Within r2SCAN meta-GGA, solute Pt atoms in orthorhombic nickel monosilicide [Pnma] (rich limits set by the pure elements or spontaneous vacancies, ignoring other compounds) (remark: this method missed its lab check; may not be converged with the cell's size; this route is in doubt) is found to have an equilibrium activation energy of diffusion by Si vacancies, from its most stable site (Ni-rich) of 2.31 eV and an equilibrium activation energy of diffusion by Si vacancies, from its most stable site (Si-rich) of 5.15 eV.